1. ordered Cd0.5Zn0.5Te (Pmc2_1), (1 1 0)-oriented surface, film thickness 7.7 Å: HSE12s calculated smallest direct gap 2.394 eV
2. RhAsS (P213), (001) surface, 14.4 Å film: hybrid DFT (HSE06) ionization energy 5.42 eV
3. Sn5Sr (Immm): DFT-PBEsol volume 28.2 Å³/atom
4. ordered In0.5Al0.5P0.5As0.5 (Pmm2), (0 1 0)-oriented surface, film thickness 10.2 Å: TASK ionization energy 5.38 eV
5. S5Sc6Se (C2/m): SevenNet-l3i5 (machine-learned potential) lowest optical phonon at the zone centre (negative if imaginary) 50.46 cm⁻¹
6. Cu2SnP2 (P-3m1), (11-20) surface, 3.8 Å film: optPBE-vdW density of states within about 0.2 eV of the Fermi level 0.601 states/eV per atom
7. In2Se6Zn3 (R3): DFT (r2SCAN) volume 25.6 Å³/atom
8. bismuth(I) bromide (P-1), point defect Pb_Bi (site 1 of 4), 1-in-16 replacement: MGGAC net spin moment of the cell 0.994 μB, largest spin moment on one atom 0.318 μB
9. AgMgSn (F-43m), (1 1 0)-oriented surface, film thickness 18.2 Å: DFT (r2SCAN) work function 4.30 eV
10. Y2Rh3Au (R-3m), Cd substituting for Au, 1 in 4: DFT (r2SCAN) substitution energy 0.76 eV
11. BaMgO2 (Pnma): HISS+SOC calculated smallest direct gap 5.570 eV
12. Ca2Rh3Zn (R-3m): PBEsol+DMFT largest lasting moment of a d shell in the paramagnet 0.111 μB, largest instantaneous moment of a d shell 1.087 μB